DFT results

Q: What does rev-vdW-DF2 give for the band of the bend of SiH bonded to three Si (the higher in wavenumber of 2 such; one mode per cell) at the reacting site after the step BH3(g) + H* → BH2* + H2(g) (at a surface Ge atom next to Si) on H-covered Si(001)-2×1 (2.4 nm² cell) (remark: the product may have lower forms)?
A: The harmonic vibrational frequency is 667 cm^-1.